According to a collision-limit estimate on ωB97M(2)//PBE0-D3(BJ), the gas-phase reaction TiCl3(OMe) → TiCl3 + OMe (remark: not checked against measurements) has a log₁₀ of the upper-bound high-pressure-limit rate coefficient in s⁻¹ at 200 °C of -25.7, a log₁₀ of the upper-bound high-pressure-limit rate coefficient in s⁻¹ at 300 °C of -17.9 and a log₁₀ of the upper-bound high-pressure-limit rate coefficient in s⁻¹ at 400 °C of -12.5.
According to a collision-limit estimate on r²SCAN-D4//PBE0-D3(BJ), the gas-phase reaction SnH3(NEt2) → SnH2(NEt2) + H (remark: not checked against measurements) has a log₁₀ of the upper-bound high-pressure-limit rate coefficient in s⁻¹ at 200 °C of -13.9, a log₁₀ of the upper-bound high-pressure-limit rate coefficient in s⁻¹ at 300 °C of -8.6 and a log₁₀ of the upper-bound high-pressure-limit rate coefficient in s⁻¹ at 400 °C of -4.8.
According to a collision-limit estimate on CCSD(T)//PBE0-D3(BJ), the gas-phase reaction InMe2(OSiH3) → InMe(OSiH3) + Me (remark: not checked against measurements) has a log₁₀ of the upper-bound high-pressure-limit rate coefficient in s⁻¹ at 200 °C of -10.7, a log₁₀ of the upper-bound high-pressure-limit rate coefficient in s⁻¹ at 300 °C of -5.7 and a log₁₀ of the upper-bound high-pressure-limit rate coefficient in s⁻¹ at 400 °C of -2.1.
At the a collision-limit estimate on ωB97M(2)//PBE0-D3(BJ) level, the gas-phase reaction Cu(tfac)2 → Cu(tfac) + tfac (tfac: trifluoroacetylacetonato) (remark: not checked against measurements) shows a log₁₀ of the upper-bound high-pressure-limit rate coefficient in s⁻¹ at 200 °C of -9.9, a log₁₀ of the upper-bound high-pressure-limit rate coefficient in s⁻¹ at 300 °C of -4.5 and a log₁₀ of the upper-bound high-pressure-limit rate coefficient in s⁻¹ at 400 °C of -0.7.
According to a collision-limit estimate on CCSD(T)//PBE0-D3(BJ), the gas-phase reaction PCl5 → PCl4 + Cl (remark: not checked against measurements) has a log₁₀ of the upper-bound high-pressure-limit rate coefficient in s⁻¹ at 200 °C of -7.1, a log₁₀ of the upper-bound high-pressure-limit rate coefficient in s⁻¹ at 300 °C of -2.6 and a log₁₀ of the upper-bound high-pressure-limit rate coefficient in s⁻¹ at 400 °C of 0.5.
At the a collision-limit estimate on ωB97M-V//PBE0-D3(BJ) level, the gas-phase reaction ZnClBr → ZnBr + Cl (remark: not checked against measurements) shows a log₁₀ of the upper-bound high-pressure-limit rate coefficient in s⁻¹ at 200 °C of -30.4, a log₁₀ of the upper-bound high-pressure-limit rate coefficient in s⁻¹ at 300 °C of -22.2 and a log₁₀ of the upper-bound high-pressure-limit rate coefficient in s⁻¹ at 400 °C of -16.4.
At the a collision-limit estimate on ωB97M-V//PBE0-D3(BJ) level, the gas-phase reaction Ni(C2Me2)(CO)3 → Ni(CO)3 + butyne (C2Me2: 2-butyne, butyne: 2-butyne) (remark: not checked against measurements) shows a log₁₀ of the upper-bound high-pressure-limit rate coefficient in s⁻¹ at 200 °C of 11.9 and a log₁₀ of the upper-bound high-pressure-limit rate coefficient in s⁻¹ at 300 °C of 12.9.
According to a collision-limit estimate on CCSD(T)//PBE0-D3(BJ), the gas-phase reaction Fe(CO)4(SMe2) → Fe(CO)4 + Me2S (remark: not checked against measurements; a ground state's spin is unsure; a large T1 diagnostic) has a log₁₀ of the upper-bound high-pressure-limit rate coefficient in s⁻¹ at 200 °C of 2.8, a log₁₀ of the upper-bound high-pressure-limit rate coefficient in s⁻¹ at 300 °C of 5.8 and a log₁₀ of the upper-bound high-pressure-limit rate coefficient in s⁻¹ at 400 °C of 7.9.
At the a collision-limit estimate on ωB97M-V//PBE0-D3(BJ) level, the gas-phase reaction TaCl4(OiPr) → TaCl4 + OiPr (remark: not checked against measurements) shows a log₁₀ of the upper-bound high-pressure-limit rate coefficient in s⁻¹ at 200 °C of -23.6, a log₁₀ of the upper-bound high-pressure-limit rate coefficient in s⁻¹ at 300 °C of -16.0 and a log₁₀ of the upper-bound high-pressure-limit rate coefficient in s⁻¹ at 400 °C of -10.7.
At the a collision-limit estimate on PBE0-D3(BJ) level, the gas-phase reaction SiMeF3 → SiMeF2 + F (remark: not checked against measurements) shows a log₁₀ of the upper-bound high-pressure-limit rate coefficient in s⁻¹ at 200 °C of -54.6, a log₁₀ of the upper-bound high-pressure-limit rate coefficient in s⁻¹ at 300 °C of -41.9 and a log₁₀ of the upper-bound high-pressure-limit rate coefficient in s⁻¹ at 400 °C of -33.0.
According to a collision-limit estimate on r²SCAN-D4//PBE0-D3(BJ), the gas-phase reaction Cr(iPr-fmd)3 → Cr(iPr-fmd)2 + iPr-fmd (iPr-fmd: N,N'-diisopropylformamidinato) (remark: not checked against measurements) has a log₁₀ of the upper-bound high-pressure-limit rate coefficient in s⁻¹ at 200 °C of -10.1, a log₁₀ of the upper-bound high-pressure-limit rate coefficient in s⁻¹ at 300 °C of -4.5 and a log₁₀ of the upper-bound high-pressure-limit rate coefficient in s⁻¹ at 400 °C of -0.5.
At the a collision-limit estimate on ωB97M-V//PBE0-D3(BJ) level, the gas-phase reaction GeMe(NMe2)3 → GeMe(NMe2)2 + NMe2 (remark: not checked against measurements) shows a log₁₀ of the upper-bound high-pressure-limit rate coefficient in s⁻¹ at 200 °C of -13.5, a log₁₀ of the upper-bound high-pressure-limit rate coefficient in s⁻¹ at 300 °C of -7.6 and a log₁₀ of the upper-bound high-pressure-limit rate coefficient in s⁻¹ at 400 °C of -3.4.
According to a collision-limit estimate on ωB97M-V//PBE0-D3(BJ), the gas-phase reaction BMe2(SH) → BMe2 + SH (remark: not checked against measurements) has a log₁₀ of the upper-bound high-pressure-limit rate coefficient in s⁻¹ at 200 °C of -32.6, a log₁₀ of the upper-bound high-pressure-limit rate coefficient in s⁻¹ at 300 °C of -23.7 and a log₁₀ of the upper-bound high-pressure-limit rate coefficient in s⁻¹ at 400 °C of -17.4.
At the a collision-limit estimate on ωB97M-V//PBE0-D3(BJ) level, the gas-phase reaction Te(iBu)2 → Te(iBu) + iBu (remark: not checked against measurements) shows a log₁₀ of the upper-bound high-pressure-limit rate coefficient in s⁻¹ at 200 °C of -3.6, a log₁₀ of the upper-bound high-pressure-limit rate coefficient in s⁻¹ at 300 °C of 0.6 and a log₁₀ of the upper-bound high-pressure-limit rate coefficient in s⁻¹ at 400 °C of 3.6.
According to a collision-limit estimate on r²SCAN-D4//PBE0-D3(BJ), the gas-phase reaction SnH3Br → SnH3 + Br (remark: not checked against measurements) has a log₁₀ of the upper-bound high-pressure-limit rate coefficient in s⁻¹ at 200 °C of -20.0, a log₁₀ of the upper-bound high-pressure-limit rate coefficient in s⁻¹ at 300 °C of -13.7 and a log₁₀ of the upper-bound high-pressure-limit rate coefficient in s⁻¹ at 400 °C of -9.3.
According to a collision-limit estimate on CCSD(T)//PBE0-D3(BJ), the gas-phase reaction GeCl3(iPr-amd) → GeCl3 + iPr-amd (iPr-amd: N,N'-diisopropylacetamidinato) (remark: not checked against measurements) has a log₁₀ of the upper-bound high-pressure-limit rate coefficient in s⁻¹ at 200 °C of -15.7, a log₁₀ of the upper-bound high-pressure-limit rate coefficient in s⁻¹ at 300 °C of -9.3 and a log₁₀ of the upper-bound high-pressure-limit rate coefficient in s⁻¹ at 400 °C of -4.8.
At the a collision-limit estimate on ωB97M-V//PBE0-D3(BJ) level, the gas-phase reaction RuF3 → RuF2 + F (remark: not checked against measurements; spin-orbit coupling is treated only roughly) shows a log₁₀ of the upper-bound high-pressure-limit rate coefficient in s⁻¹ at 200 °C of -19.0, a log₁₀ of the upper-bound high-pressure-limit rate coefficient in s⁻¹ at 300 °C of -13.0 and a log₁₀ of the upper-bound high-pressure-limit rate coefficient in s⁻¹ at 400 °C of -8.7.
According to a collision-limit estimate on ωB97M(2)//PBE0-D3(BJ), the gas-phase reaction Fe(CO)4(OH2) → Fe(CO)3(OH2) + CO (remark: not checked against measurements; far from the other functionals; a ground state's spin is unsure) has a log₁₀ of the upper-bound high-pressure-limit rate coefficient in s⁻¹ at 200 °C of -1.7, a log₁₀ of the upper-bound high-pressure-limit rate coefficient in s⁻¹ at 300 °C of 2.0 and a log₁₀ of the upper-bound high-pressure-limit rate coefficient in s⁻¹ at 400 °C of 4.6.
According to a collision-limit estimate on ωB97M(2)//PBE0-D3(BJ), the gas-phase reaction Sr(dmp)2 → Sr(dmp) + dmp (dmp: 3-dimethylaminopropyl) (remark: not checked against measurements) has a log₁₀ of the upper-bound high-pressure-limit rate coefficient in s⁻¹ at 200 °C of -6.2, a log₁₀ of the upper-bound high-pressure-limit rate coefficient in s⁻¹ at 300 °C of -1.5 and a log₁₀ of the upper-bound high-pressure-limit rate coefficient in s⁻¹ at 400 °C of 1.8.
At the a collision-limit estimate on ωB97M-V//PBE0-D3(BJ) level, the gas-phase reaction WO2(OiPr)2 → WO2(OiPr) + OiPr (remark: not checked against measurements) shows a log₁₀ of the upper-bound high-pressure-limit rate coefficient in s⁻¹ at 200 °C of -29.0, a log₁₀ of the upper-bound high-pressure-limit rate coefficient in s⁻¹ at 300 °C of -20.3 and a log₁₀ of the upper-bound high-pressure-limit rate coefficient in s⁻¹ at 400 °C of -14.2.
According to a collision-limit estimate on ωB97M(2)//PBE0-D3(BJ), the gas-phase reaction Ru(CO)4(CNMe) → Ru(CO)3(CNMe) + CO (CNMe: methyl isocyanide) (remark: not checked against measurements) has a log₁₀ of the upper-bound high-pressure-limit rate coefficient in s⁻¹ at 200 °C of 3.4, a log₁₀ of the upper-bound high-pressure-limit rate coefficient in s⁻¹ at 300 °C of 6.0 and a log₁₀ of the upper-bound high-pressure-limit rate coefficient in s⁻¹ at 400 °C of 7.8.
At the a collision-limit estimate on ωB97M-V//PBE0-D3(BJ) level, the gas-phase reaction Bi(vinyl)Cl2 → BiCl2 + vinyl (remark: not checked against measurements) shows a log₁₀ of the upper-bound high-pressure-limit rate coefficient in s⁻¹ at 200 °C of -6.9, a log₁₀ of the upper-bound high-pressure-limit rate coefficient in s⁻¹ at 300 °C of -2.5 and a log₁₀ of the upper-bound high-pressure-limit rate coefficient in s⁻¹ at 400 °C of 0.7.
According to a collision-limit estimate on r²SCAN-D4//PBE0-D3(BJ), the gas-phase reaction InMe3(NCMe) → InMe3 + MeCN (NCMe: acetonitrile) (remark: not checked against measurements) has a log₁₀ of the upper-bound high-pressure-limit rate coefficient in s⁻¹ at 200 °C of 12.0 and a log₁₀ of the upper-bound high-pressure-limit rate coefficient in s⁻¹ at 300 °C of 12.9.
According to a collision-limit estimate on PBE0-D3(BJ), the gas-phase reaction [Mg(OH)2]2 → 2 Mg(OH)2 (remark: not checked against measurements) has a log₁₀ of the upper-bound high-pressure-limit rate coefficient in s⁻¹ at 200 °C of -12.3, a log₁₀ of the upper-bound high-pressure-limit rate coefficient in s⁻¹ at 300 °C of -6.9 and a log₁₀ of the upper-bound high-pressure-limit rate coefficient in s⁻¹ at 400 °C of -3.1.